Calculated properties

Task: estimate the DFT-PBEsol result for a (110) film of MgAuIn (about 9 Å thick, with Hg for the outermost Au).
Answer: mean distance to the nearest neighbour 2.778 Å, height between the outermost atoms 7.242 Å and distance from a replaced site to the nearest atom of the rest of the film 2.829 Å

Task: estimate the DFT (r2SCAN) result for the (010) IrCs4O4 surface [C2/m] (6.7 Å film).
Answer: mean distance to the nearest neighbour 2.308 Å, distance between the film's outermost nuclei 5.392 Å and shortest distance between two atoms 1.927 Å

Task: estimate the hybrid DFT (HSE06) result for the (001) surface of NiTi2O5 [Cmcm] (14.8 Å film).
Answer: mean distance to the nearest neighbour 1.847 Å, distance between the film's outermost nuclei 13.83 Å and shortest distance between two atoms 1.659 Å

Q: What does DFT-PBEsol give for the (010) SnSrS2 surface [P2_1/m] (8.3 Å film)?
A: The mean distance to the nearest neighbour is 2.691 Å, the distance between the film's outermost nuclei is 7.618 Å and the shortest distance between two atoms is 2.551 Å.

Task: estimate the hybrid DFT (HSE06) result for the (101) CaRbF3 surface [P4/mbm] (14.5 Å film).
Answer: mean distance to the nearest neighbour 2.310 Å, distance between the film's outermost nuclei 15.46 Å and shortest distance between two atoms 2.058 Å

Q: What does r2SCAN+D3(BJ) give for a two-dimensional (2D) nanosheet of Pt4HfS4Se6 [C2/m] (2 layers)?
A: The mean distance to the nearest neighbour is 2.474 Å, the height between the outermost atoms is 8.777 Å and the mean spacing of the layers is 5.631 Å.

Task: estimate the hybrid DFT (HSE06) result for the (100) surface of NaBaAgSnSe4 [I-4] (3.7 Å film).
Answer: mean distance to the nearest neighbour 2.638 Å, distance between the film's outermost nuclei 2.885 Å and shortest distance between two atoms 2.492 Å

Q: What does hybrid DFT (HSE06) give for the (100) ZrS2 surface [P2_1/m] (4.8 Å film)?
A: The mean distance to the nearest neighbour is 2.523 Å, the distance between the film's outermost nuclei is 2.727 Å and the shortest distance between two atoms is 2.523 Å.